Calculated properties

| Formula | Space group | Theory | Resistivity at 300 K of a square wire 8 nm wide [μΩ cm] |
|---|---|---|---|
| Ba1 N1 Na3 Sr1 | P3m1, no. 156 | PBEsol | 23.3 |
| rocksalt ScO | - | PBEsol | 31.0 |
| Cu3 In1 Pd4 | Im-3m, no. 229 | PBEsol | 36.0 |
| P1 Pt1 Sr1 | P-6m2, no. 187 | PBEsol | 27.5 |
| LaCu2Si2 | I4/mmm | PBEsol | 28.6 |
| Ag5 In1 Li2 | P4/mmm, no. 123 | PBEsol | 13.8 |
| SrPdSi | P213 | PBEsol | 70.6 |
| Be2 P2 Zn1 | P-3m1, no. 164 | PBEsol | 69.0 |